Computed values

Formula  Symmetry  Case  Theory  Result  measured
Hf2ZrTaW4Si4  Aem2  2 + 2 superlattice  PET-OMat-S (machine-learned potential)  energy of formation -0.4 eV/atom  -
MoRh  P4/mmm  -  PBEsol+DMFT  calculated band gap 0.0 eV  MoRh (phase not stated): band gap 0 eV (a metal, no gap)